Simulation summary

Crystal	Space group	Functional	Remark	E_form [eV per atom]
ordered Cs₂Rb₀.₅K₀.₅P	P-62m	PBEsol	-	-0.20
MoTi₃Ge₂	P-3m1	r2SCAN	-	-0.53
SnNiPt₃Pd₃	Amm2	PBEsol	-	-0.22
Al₂Cu₆Ni₃Ir	P3m1	LDA	doubtful: it includes the strain energy of another functional's geometry	-0.11
ScAuSn	P-62m	r2SCAN	-	-0.67
In₂CaAs	P4/mmm	RPA@r²SCAN	-	-0.44
Sn₃NiRh₂La₃	P-62m	MACE-MPA-0 (machine-learned potential)	-	-0.83
Cr₃W₃C₂N₄	P3m1	PBEsol	-	-0.12
Co₃Ca₂P	R-3m	HSE06	doubtful: it includes the strain energy of another functional's geometry	-0.09
AlAgS₂	R3m	PBEsol	-	-0.72
In₂CuAgSe₄	I-42m	LDA	doubtful: it includes the strain energy of another functional's geometry	-0.36
ordered TaPdGe₀.₅Si₀.₅	Pmc2₁	AM05	doubtful: it includes the strain energy of another functional's geometry	-0.58